Simulation summary

MoGe2C3 [P3m1, #156] was studied in HSE, where its density of states within about 0.2 eV of the Fermi level equals 0.148 states/eV per atom, its shear modulus (Hill average) equals 121.1 GPa, its Young's modulus (Hill average) equals 304.0 GPa, its elastic constant C11 equals 397.0 GPa, its elastic constant C12 equals 128.2 GPa and its elastic constant C13 equals 91.96 GPa.